Computed values

We ran r2SCAN+U on Ni₅O₈ in Imm2 and found that its net spin moment is 0.0 μ_B/atom.
We ran r2SCAN+rVV10 on RaCaMgP₂ in Cmc2₁ and found that its average volume of radium atoms by Bader partitioning is 33.2 Å³, its average volume of calcium atoms by Bader partitioning is 14.1 Å³, its average volume of magnesium atoms by Bader partitioning is 6.8 Å³ and its average volume of phosphorus atoms by Bader partitioning is 40.6 Å³.
We ran r2SCAN+U+rVV10 on Rb₂HgMnBr₆ in C2/m and found that its electron effective mass m* is 0.37 mₑ.
When InGa₃Sn₃ in R3̄ is calculated with r2SCAN, the free-carrier plasma energy without interband screening is 5.72 eV, the lowest bare plasma energy over all polarisations is 5.54 eV, the lowest-energy plasmon is 13.14 eV, the plasmonic quality factor −ε_1/ε_2 at 633 nm is 1.2, the absorptance averaged over the solar spectrum in the opaque limit is 16 % and the fraction of daylight transmitted by a 10-nm-thick film is 10 %.
When NbCoIrZn in F4̄3m is calculated with r2SCAN, the real part of the dielectric function at 633 nm is 17 and the dielectric loss factor ε″ at 633 nm wavelength is 23.
When L12 FeNi3 in Pm-3m is calculated with r2SCAN, the modulus of rigidity is 105 GPa, the modulus of elasticity in tension is 270 GPa, the transverse contraction ratio is 0.29, the ρ is 8.87 g/cm^3, the bulk modulus B is 210 GPa and the universal elastic anisotropy index is 0.87.
We ran r2SCAN+rVV10 on K₂CuTaS₄ in Fddd and found that its calculated E_g is 2.6 eV.
We ran r2SCAN+U+rVV10 on CsCa₃Cu₄Cl₁₂ in R32 and found that its formation energy from the elements is -1.7 eV/atom.
We ran r2SCAN on NaAg₂GaF₆ in P2₁/c and found that its formation energy from the elements is -2.3 eV/atom.
When CaCdSn in P6̄2m is calculated with r2SCAN, the ρλ along the worst axis is 161 ×10⁻¹⁶ Ω m².
We ran r2SCAN+rVV10 shifted to the HSE06 gap on zinc-blende ZnPo and found that its refractive index in the long-wavelength limit is 3.31, its ε_inf is 11.0, its refractive index at 589 nm is 3.62, its direct absorption onset at α = 1 μm⁻¹ is 0.59 eV, its calculated excess of the optical onset over the energy gap is 0.05 eV and its direct absorption onset at α = 10 μm⁻¹ is 2.16 eV.
We ran r2SCAN+SOC on NaAl(SeO4)2 in C2/m and found that its spin-orbit-induced spin splitting in the valence band is 0.00 meV, its spin-splitting parameter α of the valence band is 0.00 eV Å, its spin-splitting energy ΔE (CB) is 0.00 meV and its conduction-band spin-splitting constant α is 0.00 eV Å.
We ran r2SCAN on TiPN₃ in C2/c and found that its formation energy from the elements is -1.0 eV/atom.
When Sn(BF₄)F in Cc is calculated with r2SCAN+rVV10, the 5s-projected electron count per Sn site in the occupied bands is 1.8, the Sn 5s-band center vs. VBM (occupied states) is -2.62 eV, the 5p-projected electron count per Sn site in the occupied bands is 0.8, the Sn 5p-band center vs. VBM (occupied states) is -3.42 eV, the 2p-projected electron count per B site in the occupied bands is 0.8 and the B 2p-band center vs. VBM (occupied states) is -6.44 eV.
When NbPdGa in P6₃/mmc is calculated with r2SCAN, the formation energy from the elements is -0.5 eV/atom.
We ran r2SCAN on Y₃Rh₉Sn₃Si₂ in P6̄2m and found that its reflectance at a wavelength of 450 nm is 48 %, its reflectance at a wavelength of 550 nm is 54 %, its reflectance at a wavelength of 633 nm is 54 % and its reflectance at a wavelength of 650 nm is 54 %.